DFT results

r²SCAN gives Cs4Br3I (Cmmm) a max. Γ phonon freq. (computed cell) of 79.79 cm⁻¹.